Simulation summary

compound; symmetry; system; method; remark; result
HfZr3O8; C2/m; -; PBEsol; -; "crystal density 6.366 g/cc; average nearest-neighbor distance 2.090 Å; unit-cell parameter a 9.682 Å; b-axis lattice constant 6.458 Å; unit-cell edge length c 4.841 Å; conventional unit-cell parameter β 90.07 °"
Ba2ScTaO6; Fm-3m; using the Ba2YTaO6 cell parameters; PBEsol; -; "average nearest-neighbor distance 2.234 Å; mean bond length between the Sc site and its 6 nearest neighbours 2.177 Å"
BiBr3; P6322; -; LDA (VWN); -; calculated band gap 1.90 eV
Ta3VO10; Pm; +3.6% biaxial strain in (001), no Poisson relaxation; HSE03; -; calculated minimum vertical band gap 2.739 eV
ordered Ge0.375Si0.625; Amm2; biaxially strained by +2% in the (100) plane; GFN1-xTB (tight binding); -; "elastic strain energy 8.500 meV per atom; mean biaxial stress (tension positive) 2.892 GPa"
SbInSe2Te; -; 2D sheet, biaxially strained in plane by +2%; revPBE+D3(BJ); doubtful; electron affinity 4.95 eV
InSe; -; 2D sheet, biaxially strained in plane by +0.75%; PW91; -; electron affinity 4.40 eV
LiSr2CBr; P4/mmm; -; PBE; -; "crystal density 3.603 g/cc; average nearest-neighbor distance 2.627 Å; unit-cell parameter a 5.487 Å; unit-cell edge length c 4.197 Å; mean bond length between the Li site and its 2 nearest neighbours 2.098 Å"
K2CuSbCl6; Fm-3m; -; rev-vdW-DF2; -; cell volume per atom 27.2 Å3/atom
Zn3Se2S; Imm2; -; PET-OMAD-S (machine-learned potential); -; cell volume per atom 21.3 Å3/atom
ordered In0.5Ga0.5S; -; 2D sheet, +0.5% uniaxial strain along the shortest lattice vector; PBE; -; calculated band gap 1.84 eV
MnSe; I-4m2; -1% biaxial strain in the (110) plane; LDA; -; strain perpendicular to the (110) plane 1.521 %